Computed values

formula, case, functional, remark, "transition-state destabilization relative to the clean surface, both energies referenced to the gas (positive = less stable) [eV]"
reaction HCOOH* → CHOH* + O* on Ru(10-15) precovered with 1.2 DMPD per nm², "1.69 nm² cell, dmpd: 2,4-dimethylpentadienyl", RPBE//rev-vdW-DF2, the clean surface was searched harder than the layer; the clean surface's cell may differ in width, 0.04
BH3* → BH2* + H* on Rh(111) with 1.3 hfac ligands per nm² preadsorbed, "1.57 nm² cell, hfac: hexafluoroacetylacetonate", rev-vdW-DF2, this method missed its lab check on clean surfaces' barriers; the clean surface's cell may differ in width, 0.00
N2H4* → 2 NH2* step on the Ir(211) surface at an EtCp precoverage of 1.6 per nm², 1.82 nm² of surface per periodic cell, rev-vdW-DF2, this method missed its lab check on clean surfaces' barriers; the clean surface's cell may differ in width, 0.43